Computed values

According to HSE06, a Si atom (bonded to 3 Si at 2.34 to 2.37 Å; 0.0 Å from the defect's centre; 0.4 Å into the Si from the interface) at a Si dangling bond (backed by three Si, a centre of the Pb family) (charge -1; 0.4 Å into the Si from the interface) in a stack of nitrided SiO2 on Si(110) (remark: one small model of the interface) has an intrinsic-atomic-orbital (IAO) charge of Si (ground state) of -0.34 e.